Calculated properties

MnAu2Sn6 (Immm, orthorhombic), (001) surface, 21.4 Å thin film; PBEsol; electron work function 4.49 eV
TiRhAl5 (P4/mmm), Ni substituting for Rh, 1 in 4; r²SCAN; density of states within about 0.4 eV of the Fermi energy 0.383 states/eV per atom
Ca2MgAg3 (P-3m1, trigonal), (10-10) surface, 13.0 Å thin film; HSEsol; electron work function 3.29 eV
NbMoS2Se2 (Pm, monoclinic); BEEF-vdW; density of states within about 0.4 eV of the Fermi energy 0.377 states/eV per atom